rev-vdW-DF2 gives the band of the Al-O stretch of O bonded to two Al and Ru (mixed with the Ru-O stretch of O bonded to two Al and Ru; one mode per cell) at the reacting site after the step O-H* + RuCp2 → O-Ru(C5H5)* + CpH on hydroxylated α-Al2O3(0001), with 15.3 bridging OH per nm² (1.4 nm² cell) (remark: such values missed their lab check in r2SCAN+rVV10; the product may have lower forms) a harmonic wavenumber of 750 cm-1.

harmonic transition-state theory on rev-vdW-DF2 gives N₂H₄* → NH₂NH* + H* on acac-precovered Ir(211) (1.6 acac/nm²) (1.82 nm² cell, acac: acetylacetonate) (remark: this method missed its lab check on clean surfaces' barriers; the layer has a lower arrangement that the search missed; the layer rearranges into a lower form than its reference; the search may have missed a lower arrangement of the layer; any barrier to entering the layer is left out) a log10 of the reaction probability per collision from the gas (300 °C, if the layer doesn't block it) of 0.0.

PBE0-D3(BJ)//ωB97X-D3(BJ) predicts that the reactant complex of the gas-phase protolysis SiH(N(CH3)2)3 + HCOOH → SiH(N(CH3)2)2(OCHO) + HN(CH3)2 (total electron spin 0) (remark: not checked against measurements) has an enthalpy at 298 K relative to the separated reactants of -42.5 kJ/mol.

DD-r²SCAN predicts that interstitial O (Oᵢ) in cubic yttrium oxide (M_tot = 0 μ_B at q = 0, M_tot = 1 μ_B at q = -1, metastable state at q = 0) (remark: a lower electronic state was found; one charge is never the lowest (negative U); one vibration describes it poorly; from an extrapolated curve; such barriers missed their lab check, and real ones can be far lower) has a Marcus capture barrier (electron capture at charge 0) of 0.00 eV.